Computed values

At the SCAN level, Zr substituting for Ti (site 2 of 3) in TaTi3Si3Ge [Pmm2] (under -1.2% of biaxial strain in the (001) plane (on the ordered crystal's own axes), 16.7% Zr) shows a density of states within about 0.4 eV of the Fermi level of 0.495 states/eV per atom. At the rev-vdW-DF2 level, TiNbRu2 intermetallic [Fm-3m] shows a density of states within about 0.4 eV of the Fermi level of 0.868 states/eV per atom.